Computed values

1. Pt₃TeSe₅ (P3m1), biaxially strained by +1.6% in the (0001) plane: rev-vdW-DF2 ΔE vs. the undeformed cell 5.486 meV/atom, mean in-plane stress σ_∥ (positive = tensile) 2.554 GPa
2. Ti₃VAl₂C₂ (P3m1), under biaxial strain of +2% in the (0001) plane, other dimensions fixed: MACE-MPA-0 (machine-learned potential) ΔE vs. the undeformed cell 11.74 meV/atom, mean in-plane stress σ_∥ (positive = tensile) 6.674 GPa
3. ordered Ga₀.₆Al₀.₄As₀.₈Sb₀.₂ (R3m), biaxially strained by +0.8% in the (0001) plane: GFN1-xTB (tight binding) ΔE vs. the undeformed cell 1.101 meV/atom, mean in-plane stress σ_∥ (positive = tensile) 0.916 GPa
4. FeNi₂ (Cmmm), biaxially strained by +1.5% in the (100) plane: PET-OMat-S (machine-learned potential) ΔE vs. the undeformed cell 3.075 meV/atom, mean in-plane stress σ_∥ (positive = tensile) 2.842 GPa
5. NbWCo₄ (F-43m), ε = -2.25% along [110], all other strain components zero: MACE-MPA-0 (machine-learned potential) ΔE vs. the undeformed cell 7.392 meV/atom, stress along the uniaxial loading direction (positive for tension) -8.792 GPa
6. cubic SrNbO₃, biaxially strained by +1.5% in the (110) plane: PET-OMat-S (machine-learned potential) ΔE vs. the undeformed cell 4.762 meV/atom, mean in-plane stress σ_∥ (positive = tensile) 3.699 GPa
7. 2H-Si₀.₅Ge₀.₅, -1.2% [11-20] uniaxial strain: PET-OMAD-S (machine-learned potential) ΔE vs. the undeformed cell 1.297 meV/atom, stress along the uniaxial loading direction (positive for tension) -1.605 GPa
8. YSc2AlN4 (C2), +1.5% biaxial strain in the (100) plane, other dimensions held: PET-MAD-S 1.6 (machine-learned potential) ΔE vs. the undeformed cell 7.648 meV/atom, mean in-plane stress σ_∥ (positive = tensile) 6.828 GPa